Computed values

HSE06 predicts that the N_{O}-Nb_{Hf} complex in m-HfO2 (charge -1, spin 1/2, on the O site with 4 Hf at a mean 2.20 Å, about C1 symmetry, nucleus: Nb with 6 O at 2.05 to 2.26 Å and 1 N at 2.12 Å, part of the defect and with the most spin) (remark: transition-metal guests' couplings missed their lab check; much of the isotropic part may be the PAW potential's error; the PAW potential put a test molecule's isotropic part far off; the orbital term is left out, and may be large) has a smallest-magnitude ⁹³Nb A-tensor eigenvalue of -144 MHz, a ⁹³Nb HFC principal value (middle in magnitude) of -169 MHz, a ⁹³Nb principal hyperfine coupling constant of largest magnitude of -464 MHz and a core spin-polarization correction to the Fermi-contact hyperfine parameter a_iso of ⁹³Nb of -48.2 MHz.